We ran r2SCAN on Ge on Si's site next to O on N's site in beta-Si3N4 [P63/m] (charge +1, on the N site with 3 Si at 1.73 Å) (remark: such values missed their lab check) and found that its initial-state N 1s binding-energy shift from the perfect crystal (mean over 2 atoms 3.1 Å from the defect's centre) is 0.69 eV, its initial-state N 1s binding-energy shift from the perfect crystal (mean over 2 atoms 3.5 Å from the defect's centre) is 0.66 eV and its initial-state N 1s binding-energy shift from the perfect crystal (one atom 3.6 Å from the defect's centre) is 0.67 eV.
We ran r2SCAN on a C interstitial in wurtzite aluminium nitride [P6_3mc] (charge state +2) (remark: such values missed their lab check) and found that its initial-state N 1s binding-energy shift from the perfect crystal (one atom 1.2 Å from the defect's centre) is 4.54 eV, its initial-state N 1s binding-energy shift from the perfect crystal (mean over 3 atoms 2.6 Å from the defect's centre) is 0.95 eV, its initial-state N 1s binding-energy shift from the perfect crystal (mean over 6 atoms 3.2 Å from the defect's centre) is 1.11 eV and its initial-state N 1s binding-energy shift from the perfect crystal (one atom 4.1 Å from the defect's centre) is 1.58 eV.
When Mg at the Ga position paired with a H interstitial in wurtzite gallium mononitride [P6_3mc] (charge state 0) is calculated with r2SCAN (remark: such values missed their lab check), the initial-state N 1s binding-energy shift from the perfect crystal (one atom 0.6 Å from the defect's centre) is 0.72 eV, the initial-state N 1s binding-energy shift from the perfect crystal (mean over 2 atoms 3.0 Å from the defect's centre, the lower in value of 2 sorts there) is -0.72 eV, the initial-state N 1s binding-energy shift from the perfect crystal (one atom 3.0 Å from the defect's centre, the higher in value of 2 sorts there) is -0.67 eV and the initial-state N 1s binding-energy shift from the perfect crystal (mean over 4 atoms 3.4 Å from the defect's centre) is 0.14 eV.